Calculated properties

monoclinic CaHfPd4P4 in C2/m (ε_[010] = +1%, uniaxial) was studied in DFT-PBE, where its unit cell dimension a equals 10.83 angstrom, its lattice constant b equals 4.051 angstrom, its c-axis lattice parameter equals 8.273 angstrom, its density equals 7.544 g/cm³, its mean nearest-neighbour distance equals 2.418 angstrom and its shortest bond length from Pd to its first coordination sphere equals 2.335 angstrom.

MnCoAgSn in F-43m was studied in DFT (LDA), where its unit cell dimension a equals 6.144 angstrom, its density equals 9.749 g/cm³, its mean nearest-neighbour distance equals 2.661 angstrom, its shortest bond length from Mn to its first coordination sphere equals 2.661 angstrom and its longest Mn–X distance (X = first-shell neighbor) equals 2.661 angstrom.